Be2ThTe4 [Cccm], temperature: 300, grain: 50
functional: Boltzmann equation in PET-MAD, on a structure that the potential relaxed and DFT didn't
κC/(κP + κC) at 300 K (phonon BTE, ML potential): 3 %
four-phonon scattering fraction for heat-carrying phonons at 300 K (BTE, MLIP): 5 %
Λ at κ_cum/κL = 0.5 (MLP-based phonon BTE, 300 K): 47.6 nm
average lattice thermal conductivity at 300 K for a grain size of 50 nm (BTE, machine-learning potential): 1.9 W/(m·K)

Ba₂SrSiO [Pnma], temperature: 300
functional: Boltzmann equation in PET-MAD, on a structure that the potential relaxed and DFT didn't
κC/(κP + κC) at 300 K (phonon BTE, ML potential): 16 %
four-phonon scattering fraction for heat-carrying phonons at 300 K (BTE, MLIP): 8 %
Λ at κ_cum/κL = 0.5 (MLP-based phonon BTE, 300 K): 13.1 nm